Simulation summary

HSE06 gives Ga2SeS (No. 10) a density of 4.161 g/cm3, a mean nearest-neighbour (NN) spacing of 2.366 Å, a unit-cell parameter a of 5.761 Å, a cell parameter along the b axis of 3.762 Å, a c-axis length of 9.226 Å and an angle β between the conventional lattice vectors a and c of 91.42 degrees. PBEsol gives HfTi3C4 (No. 221) a Poisson's ratio νH in the Hill approximation of 0.210, a longitudinal acoustic velocity (polycrystalline average) of 8.323 km/s, a vt (polycrystal) of 5.044 km/s and a θD^el of 756.9 K. HSE06 gives TiAlCu2 (No. 129) (cell parameters taken from TiNiCu2) a computed energy gap of 0.00 eV. PET-OMat-S (machine-learned potential) gives TaO2 (No. 136) (cell parameters taken from VO2) (remark: doubtful: it relaxed to a cell whose proportions differ from the given one's by over 8%; without LO-TO splitting) a top zone-centre optical mode of 845 cm^-1.